With DFT-LDA, we obtain for ordered Cd0.5Zn0.5S in P-6m2, No. 187 (relaxed from orthorhombic Amm2) an energy difference ΔE with respect to the P-6m2 phase of -0.03 meV per atom.